Calculated properties

| formula | space group | system | method | remark | ballistic conductance per width (Fermi level shifted by -0.2 eV) [G₀/nm] | ballistic conductance per width (Fermi level shifted by -0.1 eV) [G₀/nm] | ballistic conductance per width (Fermi level shifted by +0.1 eV) [G₀/nm] | ballistic conductance per width (Fermi level shifted by +0.2 eV) [G₀/nm] |
|---|---|---|---|---|---|---|---|---|
| tantalum nitride (Ta2N) | P-3m1 | free-standing (0001) slab, 0.49 nm thick,, 3 atomic layers, both faces Ta-terminated and cut 1.26 Å above the next N layer, 300 K, current along [1-100] | PBEsol + non-self-consistent spin-orbit coupling on rescaled r²SCAN geometries | not checked against measurements | 5.35 | 5.27 | 5.97 | 6.32 |